Calculated properties

compound  space group  system  method  ΔV$_{rel}$(Ag_i) [Å³]  net cell magnetic moment change ΔM for one added Ag atom [μ_B]
SnMg$_{25}$Se$_{27}$  Imm2, No. 44  interstitial Ag atom  r2SCAN+rVV10  9.0  0.00